crystal; symmetry; case; method; remark; result
F-terminated Si dangling bond (Si2O≡Si-F) near the Al₂O₃/Si(001) interface; -; 0.6 Å beneath the top (001) surface of Si in contact with Al₂O₃, interface 1; HISS; "one site in one model; the site was built around H, so may be tight; a lower structure may be missing; not checked against measurements"; "binding energy of F relative to a free F atom (positive if bound), charge state 0 before and after binding 5.89 eV; F binding energy with respect to the isolated atom, Fermi energy at the valence-band edge of Si (positive if binding is favourable) 5.23 eV; binding energy relative to an isolated F atom with the Fermi level at Si midgap (positive = bound) 5.89 eV; binding energy E_b with respect to a free F atom (E_F at the Si CBM, E_b > 0 if bound) 5.77 eV"
tetragonal (P42/nmc) HfO2 with Gd on 6.25% of the cation sites, Ce on 3.12% of the cation sites and compensating vacancies on 1.56% of the O sites; -; stress-free, one quasi-random Hf29Gd2CeO63 cell; HSE06 on r2SCAN+rVV10 geometries; "not checked against measurements; 4f levels left out"; theoretical E_g (counting any defect levels) 3.94 eV
amorphous oxide with a metal composition of In:Ga:Zn = 1:1:4; -; "Zn atom (bonded to 4 O and 1 H; to 4 O without the defect; 1.79 Å from the defect) at an O vacancy holding one H (charge -1; as H on metal; the missing O was bonded to 1 In and 3 Zn; nearest metals Ga at 1.5 Å, In at 1.8 Å, Zn at 2.5 Å, Zn at 2.6 Å and Zn at 3.3 Å)"; r2SCAN meta-GGA; "not checked against measurements; a learned potential made the glass; metals trap two of the electrons, and in HSE06 such forms are almost never as stable as charge +1; without the cell's charged background, about 0.2 eV higher per unit of positive charge; with the core hole its sign may differ"; "initial-state contribution to the Zn 1s binding energy shift from the average over Zn atoms in the defect-free film -0.04 eV; initial-state chemical shift of the Zn 1s XPS binding energy from the same atom's defect-free value 0.23 eV"
(110) surface of fluorite AuAl₂ with one H adatom per cell; -; slab supercell with a 153 Å² surface area per side; r2SCAN + Boltzmann transport; "this method missed its lab check on pure metals; the bare face reconstructs in this cell"; "complement of the specularity parameter, 1 - p (0 for specular scattering) 0.391; resistivity increase due to surface scattering times film thickness, per surface, for thick films, averaged over the direction of current flow 6.94 μΩ cm nm; thickness-normalized surface resistivity contribution, Δρ·t per surface, thick film, [1-10] current direction 5.31 μΩ cm nm; thickness-normalized surface resistivity contribution, Δρ·t per surface, thick film, [001] current direction 8.52 μΩ cm nm; diffuse electron scattering cross section per defect 16.3 Å²; ρt (defective) − ρt (clean), scaled to an areal defect density of 1 nm⁻² 2.90 μΩ cm nm"
a-SiOₓ (x = 1.5, Si₄₄O₆₆ model); -; reaction Si-Si + NH3 → Si-NH2 + H-Si of one molecule with one Si-Si bond, at one 2.34 Å bond picked as typical, with the attacked Si bonded to 2 O and 2 Si, and the leaving Si to 4 Si at angles of 96°, 97° and 104° to the bond; r2SCAN+rVV10; "the glass is a bond-switching model; the highest of 2 saddles"; zero-point energy correction to the transition-state energy relative to the free gas and the empty glass 0.12 eV
bare (0001) face of ruthenium; -; "reaction BuCN → C5H8N* + H* (by C-H scission; BuCN = pentanenitrile), supercell area 1.01 nm², p_gas = 10 Pa"; transition-state theory on r2SCAN+rVV10; "this method missed its lab check on sticking probabilities; assumes that the H is carried off"; "log10 of the net turnover frequency in s⁻¹ at 150 °C, neglecting competing reactions 4.4; log10 of the net turnover frequency in s⁻¹ at 250 °C, neglecting competing reactions 4.4; log10 of the net turnover frequency in s⁻¹ at 350 °C, neglecting competing reactions 4.4; log10 of the net turnover frequency in s⁻¹ at 450 °C, neglecting competing reactions 4.3"
wurtzite GaN; #186; fluorine interstitial, charge state -1, free-carrier scattering neglected, defect concentration 1 × 10²⁰ cm⁻³, T = 300 K, RTA; PBEsol (partly with r2SCAN force constants) + T-matrix and Boltzmann transport; "the same calculation in r2SCAN missed its lab check on dopants that give free carriers; the defect's scattering is probably a little low"; "upper cutoff frequency for 50% of the cumulative phonon thermal conductivity 2.5 THz; phonon MFP Λ at κ_cum/κ_L = 50% 560 nm"
amorphous InGaZnO4 of low density (5.24 g/cm³); -; "O atom (bonded to 1 Ga and 2 Zn; 3.06 Å from the defect) at interstitial H (charge -1; as H on metal; nearest metals Ga at 1.6 Å, Zn at 3.1 Å, Zn at 3.2 Å, Ga at 3.2 Å and Zn at 3.3 Å)"; r2SCAN meta-GGA; "not checked against measurements; a learned potential made the glass; usually not the lowest form at this charge; without the cell's charged background, about 0.2 eV higher per unit of positive charge; with the core hole its sign may differ"; "initial-state contribution to the O 1s binding energy shift from the average over O atoms in the defect-free film 0.02 eV; initial-state chemical shift of the O 1s XPS binding energy from the same atom's defect-free value -0.01 eV"